## electron-impact cracking of HfFCl3 gas to HfCl3⁺ + F + 2e⁻
ωB97M-V//ωB97X-D3(BJ) results
remark: not checked against measurements
thermodynamic threshold (T = 0 K): 14.63 eV

## the reaction SiH2F2* → SiH2F* + F* on Si-terminated tetragonal MoSi2(112)
RPBE//rev-vdW-DF2 results
remark: not checked against measurements
reaction energy E_rxn, non-interacting separate adsorbates: -0.89 eV